DFT results

According to r²SCAN+rVV10, MgCd5Te6 [Pm] (remark: doubtful: it includes the strain energy of another functional's geometry) has a mixing enthalpy with respect to R3m MgTe and R3m CdTe of 1.043 meV per atom.